Calculated properties

| formula | symmetry | theory | remark | formation energy from the elements [eV/atom] |
|---|---|---|---|---|
| Cu2 Ge1 Mg1 Te4 | I-42m | r2SCAN+rVV10 | doubtful: it includes the strain energy of another functional's geometry | -0.3 |